When an O atom (bonded to 2 In and 2 Zn; 3.74 Å from the defect) at an O vacancy holding one H (charge +1; as H on metal; the missing O was bonded to 3 In and 1 Zn; nearest metals Zn at 2.2 Å, In at 2.2 Å, In at 2.3 Å, In at 2.3 Å and Zn at 3.4 Å) in amorphous In-Zn oxide (In:Zn = 2:1) is calculated with r2SCAN meta-GGA (remark: such values missed their lab check; a learned potential made the glass), the quadrupole coupling C_Q of ¹⁷O is 2.29 MHz and the field-gradient asymmetry η is 0.39. We ran LAK on r2SCAN geometries on an O atom (bonded to 1 In and 2 Ga; 3.52 Å from the defect) at an O vacancy holding two H (charge +2; as one H on metal and a hydroxyl; the missing O was bonded to 1 In and 2 Ga; nearest metals Ga at 2.0 Å, In at 2.0 Å, Ga at 2.5 Å, Zn at 3.5 Å and Ga at 3.5 Å) in amorphous In-Ga-Zn-O (In:Ga:Zn = 2:3:1) (remark: such values missed their lab check; a learned potential made the glass) and found that its quadrupole coupling C_Q of ¹⁷O is 3.29 MHz.